Calculated properties

* Fe2 Ni5 (C2/c, no. 15), (100) face, thickness t = 10.9 Å: r2SCAN net spin moment 1.40 μB/atom
* TaRh2 (Cmcm): r2SCAN+SOC (remark: doubtful: it includes the strain energy of another functional's geometry) E_form -0.58 eV/atom
* MgZn2SSe2 (I-4m2), neutral S-on-Mg antisite, 54-atom cell, from the pure elements: HSE06 ΔEf 4.82 eV
* Cs1 K1 Na2 Te2 (P-3m1, no. 164), (10-10) face, thickness t = 13.9 Å: PBEsol ionization energy 4.05 eV